Computed values

the gas-phase silylation W(CH3)6 + SiH4 → W(SiH3)(CH3)5 + CH4 was studied in PBE0-D3(BJ)//ωB97X-D3(BJ) (remark: not checked against measurements), where its reaction enthalpy at 298 K equals -70.2 kJ/mol.
the gas-phase reaction Mo(MeCp)(CO)(NO) + Si(OH)3(Si(OH)3) → Mo(Si(OH)3)2(MeCp)(CO)(NO) (second reactant: a molecular model of an oxygen vacancy, which is an Si-Si bond; surface modeled: silica) was studied in PW6B95-D3(BJ)//ωB97X-D3(BJ) (remark: not checked against measurements), where its reaction enthalpy at 298 K equals -198.7 kJ/mol.
the gas-phase protonolysis Si(CH3)2(N(CH3)2)(OCH3) + CH3OH → Si(CH3)(N(CH3)2)(OCH3)2 + CH4 was studied in ωB97M-V//ωB97X-D3(BJ), where its reaction enthalpy at 298 K equals -119.7 kJ/mol, its Gibbs energy of reaction at 100 °C and 1 bar equals -109.0 kJ/mol, its Gibbs energy of reaction at 200 °C and 1 bar equals -105.4 kJ/mol, its Gibbs energy of reaction at 300 °C and 1 bar equals -101.5 kJ/mol and its Gibbs energy of reaction at 400 °C and 1 bar equals -97.5 kJ/mol.
Within ωB97M-V//ωB97X-D3(BJ), the gas-phase addition CrO2Cl2 + N2H4 → CrO(NH2NH)(OH)Cl2 (remark: not checked against measurements; spin-contaminated; hybrids probably favor this open-shell state too much) is found to have a reaction enthalpy at 298 K of -135.3 kJ/mol, a Gibbs energy of reaction at 100 °C and 1 bar of -76.8 kJ/mol, a Gibbs energy of reaction at 200 °C and 1 bar of -61.3 kJ/mol, a Gibbs energy of reaction at 300 °C and 1 bar of -46.1 kJ/mol and a Gibbs energy of reaction at 400 °C and 1 bar of -31.2 kJ/mol.
the gas-phase protolysis of the scandium complex Sc(N(CH3)2)3 by CH3OH to give Sc(N(CH3)2)2(CH3O) + HN(CH3)2 was studied in PBE0-D3(BJ)//ωB97X-D3(BJ) (remark: the same calculation in ωB97M-V missed its lab check on transition metals' reaction enthalpies), where its reaction enthalpy at 298 K equals -78.1 kJ/mol.
Within PW6B95-D3(BJ)//ωB97X-D3(BJ), the gas-phase oxidative addition Pt(CH3)2(cod) + SiH2Cl2 → Pt(SiH2Cl)(CH3)2(cod)Cl (cod: 1,5-cyclooctadiene) (remark: the same calculation in ωB97M-V missed its lab check on transition metals' reaction enthalpies) is found to have a reaction enthalpy at 298 K of 17.7 kJ/mol.
Within PBE0-D3(BJ)//ωB97X-D3(BJ), the protonolysis reaction ReCl5 + (CH3)3CNH2 → Re((CH3)3CNH)Cl4 + HCl in the gas phase (remark: the same calculation in ωB97M-V missed its lab check on transition metals' reaction enthalpies; strong spin-orbit coupling is left out) is found to have a reaction enthalpy at 298 K of -59.7 kJ/mol.
the O-atom transfer PtCl2(CO)2(g) + N2O(g) → PtOCl2(CO)2(g) + N2(g) was studied in r²SCAN-D4//ωB97X-D3(BJ) (remark: the same calculation in ωB97M-V missed its lab check on transition metals' reaction enthalpies; a species has a lower, rearranged form; strong spin-orbit coupling is left out), where its reaction enthalpy at 298 K equals 165.3 kJ/mol.
MoO2Cl2(g) + CH3C(O)OH(g) → MoO2(CH3C(O)O)Cl(g) + HCl(g) was studied in PW6B95-D3(BJ)//ωB97X-D3(BJ) (remark: the same calculation in ωB97M-V missed its lab check on transition metals' reaction enthalpies), where its reaction enthalpy at 298 K equals 10.2 kJ/mol.
Within CCSD(T)//ωB97X-D3(BJ), the abstraction reaction HfI4 + GeH3 → HfI3 + GeH3I in the gas phase (remark: the same calculation in ωB97M-V missed its lab check on transition metals' reaction enthalpies; strong spin-orbit coupling is left out) is found to have a reaction enthalpy at 298 K of 73.5 kJ/mol.
Within ωB97M-V//ωB97X-D3(BJ), the gas-phase ligand exchange Hf(N(CH3)2)4 + AlI3 → Hf(N(CH3)2)3I + Al(N(CH3)2)I2 (remark: not checked against measurements) is found to have a reaction enthalpy at 298 K of -70.8 kJ/mol, a Gibbs energy of reaction at 100 °C and 1 bar of -68.1 kJ/mol, a Gibbs energy of reaction at 200 °C and 1 bar of -68.0 kJ/mol, a Gibbs energy of reaction at 300 °C and 1 bar of -68.0 kJ/mol and a Gibbs energy of reaction at 400 °C and 1 bar of -68.1 kJ/mol.
Within PW6B95-D3(BJ)//ωB97X-D3(BJ), the gas-phase protolysis Ta(NH2)F4 + NH3 → Ta(NH2)2F3 + HF (remark: the same calculation in ωB97M-V missed its lab check on transition metals' reaction enthalpies) is found to have a reaction enthalpy at 298 K of 75.0 kJ/mol.
the gas-phase oxidative addition Rh(EtCp)(CO) + GeH4 → RhH(EtCp)(GeH3)(CO) was studied in r²SCAN-D4//ωB97X-D3(BJ) (remark: the same calculation in ωB97M-V missed its lab check on transition metals' reaction enthalpies), where its reaction enthalpy at 298 K equals -219.1 kJ/mol.
the protonolysis reaction Co(CH2CHCH2)(CO)3 + HN(CH3)2 → Co(N(CH3)2)(CO)3 + CH3CHCH2 in the gas phase was studied in PW6B95-D3(BJ)//ωB97X-D3(BJ) (remark: the same calculation in ωB97M-V missed its lab check on transition metals' reaction enthalpies; a ground state's spin is unsure), where its reaction enthalpy at 298 K equals 49.6 kJ/mol.
the homogeneous gas-phase protolytic reaction between SiH(CH3)3 and CH3CH2OH producing SiH(CH3)2(OCH2CH3) and CH4 was studied in r²SCAN-D4//ωB97X-D3(BJ), where its reaction enthalpy at 298 K equals -109.0 kJ/mol.
Within ωB97M-V//ωB97X-D3(BJ), the gas-phase protolysis Sc(acac)3 + CH3OH → Sc(CH3O)(acac)2 + Hacac (Hacac: acetylacetone (enol), acac: acetylacetonate) (remark: this method missed its lab check on transition metals' reaction enthalpies) is found to have a reaction enthalpy at 298 K of 76.8 kJ/mol, a Gibbs energy of reaction at 100 °C and 1 bar of 63.8 kJ/mol, a Gibbs energy of reaction at 200 °C and 1 bar of 60.8 kJ/mol, a Gibbs energy of reaction at 300 °C and 1 bar of 58.0 kJ/mol and a Gibbs energy of reaction at 400 °C and 1 bar of 55.4 kJ/mol.
the gas-phase ligand-exchange reaction BBr3 + SiH2Cl2 → BHBr2 + SiHBrCl2 was studied in PW6B95-D3(BJ)//ωB97X-D3(BJ) (remark: not checked against measurements), where its reaction enthalpy at 298 K equals -25.2 kJ/mol.
the gas-phase insertion pathway from ReCl5 + SiH2 to Re(SiH2Cl)Cl4 was studied in CCSD(T)//ωB97X-D3(BJ) (remark: the same calculation in ωB97M-V missed its lab check on transition metals' reaction enthalpies; strong spin-orbit coupling is left out; the bond is only partly broken in the product), where its reaction enthalpy at 298 K equals -280.8 kJ/mol.
Within ωB97M-V//ωB97X-D3(BJ), the gas-phase ligand exchange MoO(CH3)Cl3 + Al(CH3)3 → MoO(CH3)2Cl2 + Al(CH3)2Cl (remark: not checked against measurements) is found to have a reaction enthalpy at 298 K of -79.7 kJ/mol, a Gibbs energy of reaction at 100 °C and 1 bar of -81.3 kJ/mol, a Gibbs energy of reaction at 200 °C and 1 bar of -81.9 kJ/mol, a Gibbs energy of reaction at 300 °C and 1 bar of -82.5 kJ/mol and a Gibbs energy of reaction at 400 °C and 1 bar of -83.1 kJ/mol.
Within CCSD(T)//ωB97X-D3(BJ), the homogeneous gas-phase protolytic reaction between Sn(CH3)2I2 and HI producing Sn(CH3)I3 and CH4 is found to have a reaction enthalpy at 298 K of -112.5 kJ/mol.
Within r²SCAN-D4//ωB97X-D3(BJ), the homogeneous gas-phase protolytic reaction between ReCl5 and N2H4 producing Re(NH2NH)Cl4 and HCl (remark: the same calculation in ωB97M-V missed its lab check on transition metals' reaction enthalpies; strong spin-orbit coupling is left out) is found to have a reaction enthalpy at 298 K of -79.9 kJ/mol.
Within r²SCAN-D4//ωB97X-D3(BJ), the gas-phase ligand-exchange reaction Co(CH2CHCH2)(CO)3 + Al(CH3)3 → Co(CH3)(CO)3 + Al(CH2CHCH2)(CH3)2 (remark: not checked against measurements) is found to have a reaction enthalpy at 298 K of 120.3 kJ/mol.
Within r²SCAN-D4//ωB97X-D3(BJ), the gas-phase oxidative addition MoHCp(CO)2 + HI → MoH2CpI(CO)2 (remark: the same calculation in ωB97M-V missed its lab check on transition metals' reaction enthalpies) is found to have a reaction enthalpy at 298 K of -159.3 kJ/mol.
the gas-phase abstraction Ru(C2H5)Cp(CO)2 + Cl → Ru(CH3CH)Cp(CO)2 + HCl was studied in PW6B95-D3(BJ)//ωB97X-D3(BJ) (remark: the same calculation in ωB97M-V missed its lab check on transition metals' reaction enthalpies), where its reaction enthalpy at 298 K equals -29.4 kJ/mol.
Within r²SCAN-D4//ωB97X-D3(BJ), the gas-phase protolysis SiF4 + (CH3)2NNH2 → SiF3NHN(CH3)2 + HF is found to have a reaction enthalpy at 298 K of 68.9 kJ/mol.
the gas-phase abstraction Ru(chd)(CO)3 + Br → Ru(cyclo[CH2CHCHCHCHCH])(CO)3 + HBr (chd: 1,3-cyclohexadiene) was studied in PBE0-D3(BJ)//ωB97X-D3(BJ) (remark: the same calculation in ωB97M-V missed its lab check on transition metals' reaction enthalpies), where its reaction enthalpy at 298 K equals -4.8 kJ/mol.
Within PBE0-D3(BJ)//ωB97X-D3(BJ), the gas-phase abstraction Ru(PhEt)(chd) + F → Ru(cyclo[C(CH2CH2)CHCHCHCHCH])(chd) + HF (PhEt: ethylbenzene, chd: 1,3-cyclohexadiene) (remark: the same calculation in ωB97M-V missed its lab check on transition metals' reaction enthalpies) is found to have a reaction enthalpy at 298 K of -140.8 kJ/mol.
Within ωB97M-V//ωB97X-D3(BJ), the addition channel of the gas-phase CrO2Cl2 + NH3 reaction leading to Cr(NH2O)(OH)Cl2 (remark: not checked against measurements) is found to have a reaction enthalpy at 298 K of -103.3 kJ/mol, a Gibbs energy of reaction at 100 °C and 1 bar of -55.0 kJ/mol, a Gibbs energy of reaction at 200 °C and 1 bar of -42.0 kJ/mol, a Gibbs energy of reaction at 300 °C and 1 bar of -29.2 kJ/mol and a Gibbs energy of reaction at 400 °C and 1 bar of -16.6 kJ/mol.
the protonolysis reaction InF3 + (CH3)3CNH2 → In((CH3)3CNH)F2 + HF in the gas phase was studied in CCSD(T)//ωB97X-D3(BJ), where its reaction enthalpy at 298 K equals 5.6 kJ/mol.
Within ωB97M-V//ωB97X-D3(BJ), the gas-phase abstraction MoH2(EtCp)2 + H → MoH2(cyclo[C(CHCH3)CHCHCHCH])(EtCp) + H2 (remark: this method missed its lab check on transition metals' reaction enthalpies) is found to have a reaction enthalpy at 298 K of -55.3 kJ/mol, a Gibbs energy of reaction at 100 °C and 1 bar of -65.3 kJ/mol, a Gibbs energy of reaction at 200 °C and 1 bar of -68.2 kJ/mol, a Gibbs energy of reaction at 300 °C and 1 bar of -71.2 kJ/mol and a Gibbs energy of reaction at 400 °C and 1 bar of -74.2 kJ/mol.
Within r²SCAN-D4//ωB97X-D3(BJ), the protonolysis reaction ScBr3 + CH3CH(CH3)OH → Sc(CH3CH(CH3)O)Br2 + HBr in the gas phase (remark: the same calculation in ωB97M-V missed its lab check on transition metals' reaction enthalpies) is found to have a reaction enthalpy at 298 K of 6.1 kJ/mol.
the gas-phase ligand exchange Ni(dmap)2 + Si2H6 → NiH(dmap) + CH3N(CH3)CH2CH(CH3)OSiH2SiH3 (dmap: 1-dimethylamino-2-propoxide) was studied in ωB97M-V//ωB97X-D3(BJ) (remark: not checked against measurements), where its reaction enthalpy at 298 K equals 78.8 kJ/mol, its Gibbs energy of reaction at 100 °C and 1 bar equals 55.8 kJ/mol, its Gibbs energy of reaction at 200 °C and 1 bar equals 49.5 kJ/mol, its Gibbs energy of reaction at 300 °C and 1 bar equals 43.2 kJ/mol and its Gibbs energy of reaction at 400 °C and 1 bar equals 36.8 kJ/mol.